Calculations on K3FeF6 (I4/m) with r2SCAN+U (remark: the magnetic order is undecided) yield a maximum atomic magnetic moment μ_max of 4.09 Bohr magnetons, a spontaneous magnetization of 0.35 T and a FM stabilisation energy against the most favourable competing order of 0.0 meV per magnetic atom.
With r2SCAN+U, we obtain for Na₃MnNbO₅ (sodium manganese niobium oxide) (P1̄) a maximum atomic magnetic moment μ_max of 4.22 Bohr magnetons, a spontaneous magnetization of 0.00 T and a FM stabilisation energy against the most favourable competing order of -9 meV per magnetic atom.
Calculations on CaCdUF₈ (calcium cadmium uranium fluoride) (I4̄m2) with DFT (r2SCAN) (remark: the magnetic order is undecided) yield a maximum atomic magnetic moment μ_max of 1.71 Bohr magnetons, a spontaneous magnetization of 0.14 T and a FM stabilisation energy against the most favourable competing order of 0.0 meV per magnetic atom.
Calculations on CuMoF₈ (copper molybdenum fluoride) (P2₁) with r2SCAN+U yield a maximum atomic magnetic moment μ_max of 0.73 Bohr magnetons, a spontaneous magnetization of 0.00 T and a FM stabilisation energy against the most favourable competing order of -60 meV per magnetic atom.
Calculations on Ce2UO6 (P-3m1) with DFT (r2SCAN) yield a maximum atomic magnetic moment μ_max of 0.87 Bohr magnetons, a spontaneous magnetization of 0.19 T, an abs(P(E_F)) of 100 % and a FM stabilisation energy against the most favourable competing order of 5 meV per magnetic atom.
With DFT (r2SCAN), we obtain for Ni₃InAlSe₂ (nickel indium aluminum selenide) (R3̄m) (remark: the magnetic order is undecided) a maximum atomic magnetic moment μ_max of 0.14 Bohr magnetons, a spontaneous magnetization of 0.04 T, an abs(P(E_F)) of 20 % and a FM stabilisation energy against the most favourable competing order of 2 meV per magnetic atom.
With DFT (r2SCAN), we obtain for U₂Ni₃B (uranium nickel boride) (P6₃/mmc) a maximum atomic magnetic moment μ_max of 1.07 Bohr magnetons, a spontaneous magnetization of 0.42 T, an abs(P(E_F)) of 14 % and a FM stabilisation energy against the most favourable competing order of 7 meV per magnetic atom.
With r2SCAN+U, we obtain for Mn₂Mg₁₂GeO₁₆ (I4/mmm) a maximum atomic magnetic moment μ_max of 4.18 Bohr magnetons, a spontaneous magnetization of 0.00 T and a FM stabilisation energy against the most favourable competing order of -41.1 meV per magnetic atom.